Simulation summary

NaKFrP (#164) by PBEsol => volume 37.3 Å³ per atom
C₁₈H₁₀F₂N₂Se₄ (#2) by rVV10 => DOS near EF (about ±0.4 eV) 0.109 states/eV per atom
ordered RuSi₀.₅Ge₀.₅ (#4) by SevenNet-0 (machine-learned potential) => K0 95 GPa
TlNa₂PSe₄ (#121), on the lattice of Na2TlPS4 by r2SCAN => calculated smallest direct gap 2.166 eV
Hf₅C₄O (#71) by r2SCAN => DOS near EF (about ±0.2 eV) 0.168 states/eV per atom, Hill shear modulus 182.9 GPa, aggregate Young's modulus Y (VRH) 437.1 GPa, VRH Poisson's ratio 0.195, speed of sound (longitudinal, polycrystalline) 6.134 km s⁻¹, transverse sound velocity vt of the polycrystalline aggregate 3.776 km s⁻¹
Ag₂AuTe₂ (#12), +2.4% biaxial strain in the (010) plane by PET-MAD-S 1.6 (machine-learned potential) => volume 25.6 Å³ per atom
CS₂ (#62) by r²SCAN+rVV10 => formation energy per atom 0.21 eV per atom
rhombohedral perovskite AlLaO₃, +1% biaxial strain in the (10-10) plane by HSE06 => calculated VBM–CBM gap 5.32 eV [experimental value: unstrained AlLaO3 (perovskite, R-3c): band gap 5.6 eV]
LiAg2Cl3 (Cmcm) by HSE06 (remark: doubtful: it includes the strain energy of another functional's geometry) => total energy with respect to the I4/mmm-ordered phase -5.379 meV per atom
InB3As4 (Cm) by r2SCAN => density ρ 4.105 g/cm³, average nearest-neighbor distance ⟨dNN⟩ 2.045 Å, unit cell dimension a 9.006 Å, unit-cell parameter b 3.365 Å, c-axis length 12.63 Å, conventional-cell β 109.2 °
AlIr₃WMo₂Ge₂ (#6) by r2SCAN => density ρ 13.89 g/cm³, average nearest-neighbor distance ⟨dNN⟩ 2.484 Å, unit cell dimension a 6.349 Å, unit-cell parameter b 3.850 Å, c-axis length 6.352 Å, conventional-cell β 120.0 °
ZrIr2Au (P4/mmm), -2% uniaxial strain along [001] by r2SCAN => unit cell dimension a 4.124 Å, c-axis length 3.791 Å, density ρ 17.33 g/cm³, average nearest-neighbor distance ⟨dNN⟩ 2.801 Å, minimum distance from Ir to its nearest neighbors 2.801 Å, distance from iridium to the furthest atom in its first coordination sphere 2.916 Å